Calculated properties

N4 Pa3 Se1 (P4/mmm, tetragonal) | r2SCAN meta-GGA | magnetisation μ_0M: 0.089 T | spin polarisation P(E_F): 100 %
Li1 O8 S2 V1 (P1, triclinic) | r2SCAN+U | magnetisation μ_0M: 0.16 T
Cl6 Ga1 In2 Np1 (R3, rhombohedral) | r2SCAN+U | magnetisation μ_0M: 0.14 T
Al1 Au1 Ti2 (P4/mmm, tetragonal) | r2SCAN meta-GGA | magnetisation μ_0M: 0.37 T | spin polarisation P(E_F): 34 %